Computed values

GGA-PBEsol predicts that monoclinic Ca2CoNi3 in #12 (+3.6% [010] uniaxial strain, lateral dimensions fixed) has a density of states within about 0.4 eV of the Fermi energy of 1.069 states/eV per atom, a largest on-site spin moment of 1.150 μB, a strain energy Es of 8.848 meV atom⁻¹ and a σ (uniaxial, tension positive) of 5.165 GPa.
HSE06+D3(BJ) gives trigonal Pt5S3Se6Te in #156 ((0001) biaxial strain, ε = +2.25%) a density of states within about 0.4 eV of the Fermi energy of 0.204 states/eV per atom.